{"compound": "rocksalt HgO", "space_group": "Fm-3m", "system": "at p = 12 GPa", "method": "MS1", "density of states N(E) averaged over approximately E_F ± 0.2 eV [states/eV per atom]": 0.358, "mean magnitude of the group velocity on the Fermi surface [10⁵ m/s]": 3.366}
{"compound": "CdZn4O5", "space_group": "I4/mmm", "method": "MACE-MPA-0 (machine-learned potential)", "lowest Γ-point phonon frequency excluding acoustic modes (imaginary reported as negative) [cm^-1]": 68.03}
{"compound": "AuAlTe2", "space_group": "I-42d", "method": "HSE", "calculated VBM–CBM gap [eV]": 1.14}
{"compound": "IrCo5", "space_group": "P-62m", "method": "PET-OMat-S (machine-learned potential)", "ΔH_f [eV per atom]": 0.01}
{"compound": "Zr4Co3NiSi4", "space_group": "Pm", "method": "r²SCAN", "unit-cell parameter a [angstrom]": 6.464, "lattice parameter b [angstrom]": 3.824, "unit cell dimension c [angstrom]": 7.127, "crystallographic density D_x [g/cm³]": 6.718, "⟨d_NN⟩ [angstrom]": 2.459, "cell angle beta (conventional cell) [°]": 90.17}
{"compound": "SrMg3SiN4", "space_group": "Cm", "method": "GGA-PBEsol", "polycrystalline shear modulus in the Voigt-Reuss-Hill approximation [GPa]": 72.81, "Young's modulus E in the Hill approximation [GPa]": 180.7, "polycrystalline Poisson's ratio ν (Hill average)": 0.241, "polycrystalline longitudinal sound velocity [km s⁻¹]": 7.702, "v_t (polycrystal) [km s⁻¹]": 4.502}
{"compound": "SrY2S4", "space_group": "P2/m", "method": "WC", "calculated lowest direct bandgap [eV]": 1.303, "observed": "SrY2S4 (orthorhombic, Pnma): band gap = 3.1 eV"}
{"compound": "TaCuSi", "space_group": "P63/mmc", "method": "HSE", "elastic stiffness constant C33 [GPa]": 255.4, "elastic stiffness constant C44 [GPa]": 132.1, "polycrystalline Poisson's ratio ν (Hill average)": 0.283, "polycrystalline longitudinal sound velocity [km s⁻¹]": 5.619, "v_t (polycrystal) [km s⁻¹]": 3.092, "elastic Debye temperature θ_D [K]": 424.5}